Calculated properties

Q: What does DFT (r2SCAN) give for Zr2Co2Al [P4/mbm]?
A: The site-averaged Co spin moment (incl. induced contributions) is 0.92 μB.

Task: estimate the DFT (r2SCAN) result for Y₂Ru₃Si [No. 166].
Answer: site-averaged Ru spin moment (incl. induced contributions) 0.46 μB

Task: estimate the DFT (r2SCAN) result for Sc₃Zr₃FeSb₂ [No. 189].
Answer: site-averaged Fe spin moment (incl. induced contributions) 1.29 μB

Q: What does DFT (r2SCAN) give for Cs2TlF6 [Fm-3m]?
A: The site-averaged Tl spin moment (incl. induced contributions) is 0.15 μB.

Q: What does DFT (r2SCAN) give for La₂CuNiO₆ [No. 148]?
A: The site-averaged Cu spin moment (incl. induced contributions) is 1.19 μB and the site-averaged Ni spin moment (incl. induced contributions) is 0.19 μB.

Q: What does DFT (r2SCAN) give for CaNi₄In [No. 216]?
A: The site-averaged Ni spin moment (incl. induced contributions) is 0.18 μB.